## monoclinic barium diselenide (C2/c, monoclinic)
r2SCAN+rVV10 results
average Bader charge of Ba: 1.46 e
average Bader charge of Se: -0.73 e

## Rh3In2Sn (P-3m1)
r2SCAN meta-GGA results
average Bader charge of Rh: -0.69 e
average Bader charge of In: 0.70 e
average Bader charge of Sn: 0.66 e

## cubic Al2Ti3O (P4132, cubic)
r2SCAN meta-GGA results
average Bader charge of Ti: 0.99 e
average Bader charge of Al: -0.75 e
average Bader charge of O: -1.46 e

## MgMnRu2 (P4/mmm)
r2SCAN meta-GGA results
average Bader charge of Mg: 1.57 e
average Bader charge of Mn: 0.70 e
average Bader charge of Ru: -1.13 e

## orthorhombic Rh2MoB4 (Immm, orthorhombic)
r2SCAN meta-GGA results
average Bader charge of Mo: 1.15 e
average Bader charge of Rh: -0.07 e
average Bader charge of B: -0.25 e

## tetragonal AlCu2Pt6 (P42/mnm, tetragonal)
r2SCAN meta-GGA results
average Bader charge of Pt: -0.51 e
average Bader charge of Cu: 0.41 e
average Bader charge of Al: 2.25 e

## monoclinic Sn3LaSe6 (P21/m, monoclinic)
r2SCAN+rVV10 results
average Bader charge of La: 1.82 e
average Bader charge of Sn: 1.11 e
average Bader charge of Se: -0.86 e

## EuPS3 (P21/c)
r2SCAN meta-GGA results
average Bader charge of Eu: 1.55 e
average Bader charge of P: 1.31 e
average Bader charge of S: -0.95 e

## Ni2RhZnN (P4/mmm)
r2SCAN meta-GGA results
average Bader charge of Ni: 0.39 e
average Bader charge of Rh: 0.00 e
average Bader charge of Zn: 0.39 e
average Bader charge of N: -1.17 e

## Sm3Os2O10 (P-1)
r2SCAN meta-GGA results
average Bader charge of Sm: 2.27 e
average Bader charge of Os: 2.32 e
average Bader charge of O: -1.14 e

## cubic YLiFr2Br6 (Fm-3m, cubic)
r2SCAN+rVV10 results
average Bader charge of Fr: 0.86 e
average Bader charge of Li: 0.92 e
average Bader charge of Y: 2.08 e
average Bader charge of Br: -0.79 e

## tetragonal Ra4KF10 (I4/m, tetragonal)
r2SCAN meta-GGA results
average Bader charge of K: 0.90 e
average Bader charge of Ra: 1.77 e
average Bader charge of F: -0.80 e

## Mg4Pt7Ge6 (Im-3m)
r2SCAN meta-GGA results
average Bader charge of Mg: 1.66 e
average Bader charge of Pt: -1.11 e
average Bader charge of Ge: 0.19 e

## orthorhombic CoZrB4 (Pbam, orthorhombic)
r2SCAN meta-GGA results
average Bader charge of Zr: 1.87 e
average Bader charge of Co: 0.26 e
average Bader charge of B: -0.53 e

## tetragonal VCs3Cl7 (P4/mbm, tetragonal)
r2SCAN+U+rVV10 results
average Bader charge of Cs: 0.88 e
average Bader charge of V: 1.95 e
average Bader charge of Cl: -0.66 e

## monoclinic PaNa3Ge2S6 (C2/m, monoclinic)
r2SCAN meta-GGA results
average Bader charge of Na: 0.86 e
average Bader charge of Pa: 2.32 e
average Bader charge of Ge: 0.94 e
average Bader charge of S: -1.13 e

## riotintoite (Al(SO4)(OH)·3H2O)
r2SCAN+rVV10 results
average Bader charge of Al: 2.62 e
average Bader charge of H: 0.66 e
average Bader charge of S: 4.10 e
average Bader charge of O: -1.42 e

## Hg5In2Se8 (I-4m2)
r2SCAN+rVV10 results
average Bader charge of Hg: 0.40 e
average Bader charge of In: 1.13 e
average Bader charge of Se: -0.53 e

## tetragonal Pd6FeSb (P4/mmm, tetragonal)
r2SCAN meta-GGA results
average Bader charge of Fe: 0.86 e
average Bader charge of Pd: -0.25 e
average Bader charge of Sb: 0.65 e

## monoclinic ZnCs4O3 (P21/c, monoclinic)
r2SCAN+rVV10 results
average Bader charge of Cs: 0.77 e
average Bader charge of Zn: 1.04 e
average Bader charge of O: -1.37 e

## monoclinic CoCaTeO5 (C2/c, monoclinic)
r2SCAN+U results
average Bader charge of Ca: 1.66 e
average Bader charge of Co: 1.37 e
average Bader charge of Te: 3.45 e
average Bader charge of O: -1.30 e

## tetragonal TiLaAsO (P4/nmm, tetragonal)
r2SCAN meta-GGA results
average Bader charge of La: 1.99 e
average Bader charge of Ti: 1.14 e
average Bader charge of As: -1.78 e
average Bader charge of O: -1.35 e

## tetragonal AuFe2Y5 (I4/mcm, tetragonal)
r2SCAN meta-GGA results
average Bader charge of Y: 1.34 e
average Bader charge of Fe: -1.93 e
average Bader charge of Au: -2.83 e

## Cs2Cd2AsP (P4mm)
r2SCAN+rVV10 results
average Bader charge of Cs: 0.69 e
average Bader charge of Cd: 0.49 e
average Bader charge of As: -1.15 e
average Bader charge of P: -1.22 e

## monoclinic PdLaCa (P21/c, monoclinic)
r2SCAN meta-GGA results
average Bader charge of Ca: 1.19 e
average Bader charge of La: 0.62 e
average Bader charge of Pd: -1.81 e

## monoclinic C9H11AlN2 (C2/m, monoclinic)
r2SCAN+rVV10 results
average Bader charge of N: -1.02 e
average Bader charge of H: 0.02 e
average Bader charge of Al: 2.43 e
average Bader charge of C: -0.07 e

## monoclinic PdNiAs4 (P21/c, monoclinic)
r2SCAN meta-GGA results
average Bader charge of Ni: 0.12 e
average Bader charge of Pd: -0.13 e
average Bader charge of As: 0.00 e

## monoclinic ZrIn2Br6 (P21/c, monoclinic)
r2SCAN+rVV10 results
average Bader charge of In: 0.78 e
average Bader charge of Zr: 2.25 e
average Bader charge of Br: -0.64 e

## hexagonal barium rhodate (P63/mmc, hexagonal)
r2SCAN meta-GGA results
average Bader charge of Ba: 1.65 e
average Bader charge of Rh: 1.47 e
average Bader charge of O: -1.04 e

## cubic CdHgRb2F6 (Fm-3m, cubic)
r2SCAN meta-GGA results
average Bader charge of Rb: 0.92 e
average Bader charge of Hg: 1.32 e
average Bader charge of Cd: 1.50 e
average Bader charge of F: -0.77 e

## PdAs2 (C2/c)
r2SCAN meta-GGA results
average Bader charge of Pd: -0.08 e
average Bader charge of As: 0.04 e

## Zr2Ir4GaSi3 (P-4m2)
r2SCAN meta-GGA results
average Bader charge of Zr: 1.82 e
average Bader charge of Ir: -2.04 e
average Bader charge of Ga: 0.56 e
average Bader charge of Si: 1.32 e